Simulation summary

| Compound | Space group | Functional | CIE 1976 lightness | CIELAB a* | Color parameter b* | CIE 1976 a,b chroma |
|---|---|---|---|---|---|---|
| Yb₃Pt₂Ga₉ | Immm, orthorhombic | r2SCAN | 81 | -1 | 2 | 2 |
| In₃O₃N | Ima2, orthorhombic | r2SCAN | 48 | -1 | -1 | 2 |
| La8As3PTe4 | R-3m | r2SCAN+rVV10 | 59 | -7 | -3 | 7 |
| NbIr2Te6 | C2/m | r2SCAN+rVV10 | 72 | 1 | -1 | 2 |
| HoRu₂SiC | Cmcm, orthorhombic | r2SCAN | 75 | -2 | 3 | 3 |
| SrIn₂Ga | Amm2, orthorhombic | r2SCAN | 85 | -1 | -2 | 2 |
| CrPd₄PtP | P4/mmm, tetragonal | r2SCAN | 82 | -1 | 4 | 4 |
| Ti₄PS₅ | C2/m, monoclinic | r2SCAN | 67 | -1 | 2 | 2 |